compound	symmetry	method	result
Ta2VRh	P4/mmm	r²SCAN	formation energy -0.3 eV/atom
C6H4Br2O	P21/c	HSE	theoretical band gap 4.6 eV
Cs2CeTm2S6	C2/m	r2SCAN+rVV10	electrons per atom (filled shells, Cs 5p) 6.0; band centre from the valence band top (filled shells, Cs 5p) -7.55 eV; electrons per atom (filled shells, Ce 5d) 2.1; electrons per atom (filled shells, Ce 4f) 1.0; band centre from the valence band top (filled shells, Ce 4f) -0.50 eV; electrons per atom (filled shells, Tm 5d) 1.8
Ba5SiBi2	Pnma	r2SCAN shifted to the HSE06 gap + SOC	refractive index at 589 nm (along a) 3.46; refractive index at 589 nm (along b) 3.00; refractive index at 589 nm (along c) 3.14